HSE run on Sr2PbSe3 (strontium lead selenide) (P-3m1) finished: calculated minimum direct energy gap = 2.389 eV
r²SCAN run on TiMoCN (I-4m2) finished: formation energy = -0.82 eV atom⁻¹